Within DFT-r2SCAN, Al2MoO4(SeO3)2 (Pnma, #62) is found to have a 2p-projected electron count per O site in the occupied bands of 4.9 and a VBM-referenced center of mass of the occupied O 2p partial DOS of -2.70 eV.